Calculated properties

| formula | case | theory | remark | O 1s binding energy shift without final-state effects, relative to the O average in the defect-free film [eV] | initial-state O 1s core-level binding energy shift relative to the same atom in the defect-free structure [eV] |
|---|---|---|---|---|---|
| InGaZnO4 in the amorphous state | O atom (bonded to 2 In, 1 Ga and 1 Zn; 2.95 Å from the defect) at an O vacancy holding one H (charge -1; as H on metal; the missing O was bonded to 3 In and 1 Ga; nearest metals In at 2.1 Å, In at 2.3 Å, Ga at 2.4 Å, In at 2.6 Å and Ga at 3.7 Å) | r2SCAN | not checked against measurements; a learned potential made the glass; metals trap two of the electrons, and in HSE06 such forms are almost never as stable as charge +1; without the cell's charged background, about 0.2 eV higher per unit of positive charge; with the core hole its sign may differ | -0.41 | 0.08 |